Simulation summary

| formula | case | functional | remark | result |
|---|---|---|---|---|
| amorphous HfO2 with 6.7 OH per nm² after the reaction O-H* + Ru(C6H6)(chd) → O-Ru(C6H6)(chd·H)* | H2 adsorbed, in-plane cell area 1.19 nm² | r2SCAN+rVV10 | one patch of a glass that a learned potential made | minimum adsorbate–surface H–H distance 2.34 Å; Bader net charge of the adsorbate 0.00 e |
| clean Pt(111) | H2 adsorbed on a full inhibitor layer of butanethiol (bound by BuSH → C4H9S* + ½ H2; 5.4 per nm²), in-plane cell area 1.67 nm² | r2SCAN+rVV10 | the reference surface relaxed to a lower form | minimum adsorbate–surface H–H distance 2.64 Å; Bader net charge of the adsorbate 0.00 e |
| amorphous Ta2O5 with 4.7 OH per nm² after the reaction O-H* + MoO2(acac)2 → O-MoO2(acac)* + Hacac | H2 adsorbed, in-plane cell area 1.27 nm² | r2SCAN+rVV10 | one patch of a glass that a learned potential made; the precursor's own reaction is doubtful; the reference surface relaxed to a lower form; the slab has a lower form | minimum adsorbate–surface H–H distance 2.15 Å; Bader net charge of the adsorbate 0.01 e |
| H/Si(100)-(2×1) at one H per dimer atom | H2 adsorbed on a full inhibitor layer of butylphosphonic acid (bound by BuPO3H2 + H* → PC4H10O3* + H2; 5.1 per nm²), in-plane cell area 1.18 nm² | r2SCAN+rVV10 | - | minimum adsorbate–surface H–H distance 2.63 Å |
| bare W(110) | H2O adsorbed on a full inhibitor layer of butylamine (bound by BuNH2 → C4H10N* + ½ H2; 6.1 per nm²), 1.48 nm² cell | r2SCAN+rVV10 | - | minimum adsorbate–surface H–H distance 2.17 Å; Bader net charge of the adsorbate 0.00 e |
| pristine (100) surface of TiN | H2 adsorbed on a full inhibitor layer of 1,3-dimethylimidazol-2-ylidene (bound by IMe → C5H7N2* + ½ H2; 3.4 per nm²), in-plane cell area 1.78 nm² | r2SCAN+rVV10 | - | minimum adsorbate–surface H–H distance 2.38 Å; Bader net charge of the adsorbate -0.01 e |